{"formula": "CsB3H3", "sg": "Fm-3m", "case": "neutral Cs vacancy (VCs), supercell size: 28 atoms", "xc": "r2SCAN+D3(BJ)", "net spin magnetic moment per cell [μB]": 1, "largest local magnetic moment (spin contribution) [μB]": 0.090}
{"formula": "uranyl metaborate", "sg": "C2", "case": "atomically thin sheet, layer count 2", "xc": "LDA+U+SOC", "calculated electronic band gap [eV]": 3.46}
{"formula": "Sr3PtSn3", "sg": "P-1", "case": "Sb-on-Sn substitution (SbSn) (next to 1 Pt and 1 Sn), on 1 of 12 sublattice sites", "xc": "optB88-vdW", "remark": "doubtful: it includes the strain energy of another functional's geometry", "ΔE_sub [eV]": -0.57}
{"formula": "GaSiO3", "sg": "P-31m", "xc": "MS-B86bl", "m_e* [m₀]": 0.39}
{"formula": "ZnInGa", "case": "slab model of the (001) surface, about 12 Å thick, orientation given in the ordered crystal's axes, with cadmium in place of the outermost gallium", "xc": "DFT-PBEsol", "remark": "doubtful", "near-Fermi-level density of states (DOS, window half-width ≈ 0.2 eV) [states/eV per atom]": 0.414}
{"formula": "Y6RhZn", "sg": "C2/m", "case": "neutral Zn vacancy, 32-atom cell, from the pure elements", "xc": "DFT (LDA)", "remark": "doubtful: it includes the strain energy of another functional's geometry", "ΔE_f [eV]": 0.88}
{"formula": "Cu2Sb2Se5", "sg": "C2/m", "xc": "HSE06+D3(BJ)", "calculated electronic band gap [eV]": 0.00}
{"formula": "ScAgZrS4", "sg": "Imma", "case": "neutral Ag vacancy (VAg), 28-atom supercell, elemental reference states", "xc": "DFT-PBEsol", "ΔE_f [eV]": 1.06}
{"formula": "Na2LiCoH6", "sg": "P-3m1", "xc": "r2SCAN-L", "calculated widest gap in the density of states around E_F [eV]": 2.068, "calculated ε(lowest unoccupied) − ε(highest occupied) [eV]": 2.068}
{"formula": "Ca4YSe5", "sg": "I4/m", "xc": "DFT-PBEsol", "V/N [Å^3/atom]": 24.5}
{"formula": "MgSnBi2", "sg": "I-42d", "case": "(110) surface, film thickness 11.9 Å", "xc": "DFT-PBEsol", "remark": "doubtful: the gap is so narrow that the bands may be crossed or inverted", "calculated min. direct gap [eV]": 0.357}
{"formula": "WCo2Ni", "sg": "I-4m2", "xc": "DFT-HSE06", "remark": "doubtful: it includes the strain energy of another functional's geometry", "ΔH_f [eV/atom]": 0.10}